Calculated properties

compound	space group	system	method	remark	effective defect formation energy in the stoichiometric compound at low temperature [eV]
Al2Sc	Fd-3m	added Sc atom, in an Al site, the original Al pushed off it	PBEsol + dilute-defect thermodynamics	not checked against measurements	4.35